We ran r2SCAN on KRe7O25P2 [Cm] and found that its volume is 13.3 Å³/atom.
When Ga3ZnBa2 [Cm] is calculated with r2SCAN, the elastic constant (C44) is 32.1 GPa, the elastic constant (C55) is 16.4 GPa, the elastic constant (C66) is 28.9 GPa, the elastic constant (C15) is 14.7 GPa, the elastic constant (C25) is -4.6 GPa and the elastic constant (C35) is 10.6 GPa.